{"formula": "Ga5N3Sb2", "sg": "R3m, no. 160", "xc": "DFT (r2SCAN)", "formation energy [eV/atom]": -0.20}
{"formula": "Ca2AuZn6", "sg": "P-3m1, no. 164", "xc": "hybrid DFT (HSE06)", "formation energy [eV/atom]": -0.29}
{"formula": "PtF2Br2", "sg": "Cmmm", "xc": "HSE06+D3(BJ)", "formation energy [eV/atom]": -0.95}
{"formula": "GaBNP", "sg": "P3m1, no. 156", "xc": "MS2", "remark": "doubtful: it includes the strain energy of another functional's geometry", "formation energy [eV/atom]": -0.10}
{"formula": "YScAl2N4", "sg": "P4mm, no. 99", "xc": "MACE-MPA-0 (machine-learned potential)", "formation energy [eV/atom]": -1.34}
{"formula": "Na2TlInF6", "sg": "R3, no. 146", "xc": "SevenNet-0 (machine-learned potential)", "formation energy [eV/atom]": -2.47}
{"formula": "TaCrC", "sg": "P3m1, no. 156", "xc": "MACE-MPA-0 (machine-learned potential)", "formation energy [eV/atom]": -0.30}
{"formula": "LaAgGa2Al", "sg": "Imm2, no. 44", "xc": "hybrid DFT (HSE06)", "remark": "doubtful: it includes the strain energy of another functional's geometry", "formation energy [eV/atom]": -0.55}
{"formula": "AlIn3Si2S2", "sg": "C2, no. 5", "xc": "mBEEF", "formation energy [eV/atom]": -0.27}
{"formula": "NaLaTe2", "sg": "R-3m", "xc": "DFT-PBEsol", "formation energy [eV/atom]": -1.36}
{"formula": "W4VC5", "sg": "P-6m2, no. 187", "xc": "r2SCAN+SOC", "formation energy [eV/atom]": -0.21}
{"formula": "Sr3CeHg4", "sg": "Im-3m, no. 229", "xc": "DFT-PBEsol", "formation energy [eV/atom]": -0.50}
{"formula": "ordered Sn0.5Si2.5P4", "sg": "Pm, no. 6", "xc": "r2SCAN+SOC", "remark": "doubtful: the cells may differ in a second way, such as a distortion that only some of them made, so their differences needn't come from the stated change", "formation energy [eV/atom]": -0.08}
{"formula": "Ti3Ru", "sg": "Immm", "xc": "SCAN+rVV10", "formation energy [eV/atom]": -0.49}
{"formula": "Ag2ZnSiSSe3", "sg": "Cm, no. 8", "xc": "DFT-PBEsol", "formation energy [eV/atom]": -0.36}
{"formula": "CdZnSn2As4", "sg": "I-4", "xc": "MACE-MPA-0 (machine-learned potential)", "formation energy [eV/atom]": -0.16}